Calculated properties

Compound & Symmetry & Case & observed & Functional & Remark & Ionization potential [eV] \\
\hline
BiSbSeTe2 & - & nanosheet & - & DFT (PBEsol) & doubtful & 5.73 \\
hexagonal boron nitride & P-6m2 & nanosheet, 1 layer thick & - & rVV10 & - & 5.85 \\
BiS4SbSn & - & nanosheet & - & revTPSS & doubtful & 5.77 \\
monoclinic MoSe2Te2W & Pm & nanosheet, N = 2 layers & - & DFT-LDA & doubtful & 5.09 \\
monoclinic GeSeSnTe(010) slab & Cm & 10.4 Å slab & - & hybrid DFT (HSE06) & - & 4.76 \\
trigonal AsGa2P(11-20) slab & P3m1 & 3.9 Å slab & - & DFT (PBE) & - & 5.69 \\
Mo2S3Se & Cm & sheet, 2 layers & - & DFT-LDA & doubtful & 5.20 \\
GeSi5 & Imm2 & (100) surface, 7.8 Å film, hydrogen-capped & - & DFT (PBEsol) & - & 4.67 \\
monoclinic SSe3Sn2 & Pc & nanosheet, 1 layer thick & - & HSE06@PBE & doubtful & 6.54 \\
rhombohedral AsGaInSb(11-20) slab & R3m & 4.3 Å slab & - & DFT-LDA & - & 5.22 \\
tetragonal titanium disulphide(110) slab & I-42d & 9.6 Å slab & - & DFT (r2SCAN) & doubtful: the cells may differ in a second way, such as a distortion that only some of them made, so their differences needn't come from the stated change & 6.73 \\
hexagonal boron monophosphide & P-6m2 & nanosheet, N = 3 layers & - & HSE06@PBE & - & 5.29 \\
tetragonal zirconium silicon selenide(100) slab & P4/nmm & 7.2 Å slab & - & DFT (PBE) & - & 4.72 \\
S5SeW3 & - & neutral vacancy on the W sublattice (V_W) (next to 5 S and 1 Se) in a sheet, 27-atom supercell & - & DFT (PBEsol) & doubtful & 5.25 \\
Bi2O2Se & I4/mmm & (101) surface, 11.1 Å film & Bi2O2Se (I4/mmm): ionisation energy = 5.1 eV (n-type, valence band level) & PW91 & - & 4.39 \\
schiavinatoite (BNbO4) & - & (110) slab, 6.5 Å slab & - & HSE06@PBE & - & 9.04 \\
trigonal MgO4Zn3(11-20) slab & P3m1 & 8.2 Å slab & - & HSE06@PBE & - & 7.34 \\
triclinic BaFe2O8P2(100) slab & P-1 & 4.0 Å slab & - & vdW-DF-C09 & - & 4.82 \\
diamond cubic elemental silicon(001) slab & - & H-terminated 16.3 Å slab & - & DFT (PBEsol) & - & 4.84 \\
BiSbTe3 & - & nanosheet & - & DFT (PBE) & - & 5.10 \\
HgSe & - & (110) film, about 9 Å thick & - & hybrid DFT (HSE06) & - & 5.77 \\
scheelite-type CaMoO4 & I41/a & (001) surface, 8.7 Å film & - & DFT (PBEsol) & - & 7.54 \\
WMoSe4 & C2/m & sheet, 1 layer & - & PBE+D3(BJ) & - & 5.17 \\
Hf3Se5S & - & sheet & - & DFT (PBEsol) & - & 6.40 \\
MgCdZnO3 & P3m1 & (11-20) surface, 7.8 Å film & - & DFT (r2SCAN) & - & 5.99 \\
HfO2 & Pca21 & (010) surface, 10.0 Å film & - & DFT (PBE) & - & 7.07 \\
InI & Cmcm & (001) surface, 9.3 Å film & - & DFT (PBE) & - & 5.23 \\
F12MnSb2 & - & substitutional Sn on the Sb site (Sn_Sb) in a sheet, x_Sn = 16.7% & - & PBEsol+U & doubtful & 9.21 \\
rhombohedral BrIPb & R3m & nanosheet, 1 layer thick & - & HSE06@PBE & doubtful & 7.07 \\
wurtzite gallium monophosphide(10-10) slab & - & 13.3 Å slab & GaP (F-43m): ionisation energy = 5.83 eV (photothreshold) & r²SCAN+D3(BJ) & - & 5.47 \\
monoclinic CdO4Zn3(010) slab & Cm & 6.6 Å slab & - & DFT (PBEsol) & - & 6.01 \\
Hf3ZrSe6S2 & - & sheet & - & DFT (PBEsol) & - & 5.74 \\